Calculated properties

According to hybrid DFT (HSE06), HoPdSb (P63mc) (remark: 4f levels left out) has a calculated band gap of 0.0 eV.

At the r2SCAN+rVV10 level, trigonal Al2 Mg1 S2 Te2 (#164) shows a calculated band gap of 2.7 eV.